Formula & Space group & System & Method & Remark & 3D percolation barrier for interstitial H migration [eV] \\
\hline
monoclinic indium titanium oxide (In$_2$Ti$_2$O$_7$) & C2/m & - & r2SCAN (on a learned potential's structures, which DFT didn't relax again where its forces were small, with any size correction from that potential's own relaxations) & - & 0.618 \\
triclinic aluminium orthovanadate & P-1 & - & r2SCAN+U (on a learned potential's structures, which DFT didn't relax again where its forces were small, with any size correction from that potential's own relaxations) & here with no correction for the supercell's size & 0.714 \\
monoclinic calcium tin oxide (Ca$_2$Sn$_3$O$_8$) & C2/m & - & r2SCAN (on a learned potential's structures, which DFT didn't relax again where its forces were small, with any size correction from that potential's own relaxations) & - & 1.308 \\
orthorhombic gadolinium magnesium oxide (Gd$_2$MgO$_4$) & Pnma & - & r2SCAN (on a learned potential's structures, which DFT didn't relax again where its forces were small, with any size correction from that potential's own relaxations) & here with no correction for the supercell's size & 1.046 \\
Zn2Fe(PO4)2 & P-3 & ion: H, by: interstitial, directions: 3 & r2SCAN+U (on a learned potential's structures, which DFT didn't relax again where its forces were small, with any size correction from that potential's own relaxations) & - & 1.064 \\
rhombohedral diindium trioxide & - & - & r2SCAN (on a learned potential's structures, which DFT didn't relax again where its forces were small, with any size correction from that potential's own relaxations) & - & 0.707 \\
CaGd2O4 & Pnma & - & r2SCAN (on a learned potential's structures, which DFT didn't relax again where its forces were small, with any size correction from that potential's own relaxations) & - & 1.013 \\
double perovskite lanthanum zinc titanate & - & - & r2SCAN (on a learned potential's structures, which DFT didn't relax again where its forces were small, with any size correction from that potential's own relaxations) & - & 0.439 \\
triclinic magnesium vanadium oxide (MgV$_4$O$_{10}$) & P-1 & - & r2SCAN+U (on a learned potential's structures, which DFT didn't relax again where its forces were small, with any size correction from that potential's own relaxations) & - & 1.02 \\
rhombohedral Sr$_6$YGaB$_6$O$_{18}$ & R-3 & - & r2SCAN (on a learned potential's structures, which DFT didn't relax again where its forces were small, with any size correction from that potential's own relaxations) & - & 0.456 \\
NaInGe2O6 & C2/c & - & r2SCAN (on a learned potential's structures, which DFT didn't relax again where its forces were small, with any size correction from that potential's own relaxations) & - & 0.895 \\